Calculated properties

Ge(001)–GeO2 interface, mean line of the regular Ge atoms inside the amorphous GeO2 in a stack by PBEsol ΔSCF on HSE06 geometries (remark: one small model of the interface; includes this model's interface dipole) => difference of the Ge 2p binding energy from that of gaseous GeH4 (the solid's counted from the valence band maximum of Ge, and the gas's from the vacuum level) -5.09 eV